{"formula": "gallium arsenide", "case": "Os_{Ga}, charge 0, spin 1/2, about C3v symmetry, nucleus: As with 1 Os at 2.40 Å and 3 Ga at 2.46 Å, 2.4 Å from the atom with the most spin", "xc": "DD-PBE0 on HSE06 geometries", "remark": "sensitive to the k-mesh", "CQ(⁷⁵As) [MHz]": -53.6, "site spin magnetisation (Voronoi-cell integration) [electrons]": 0.085}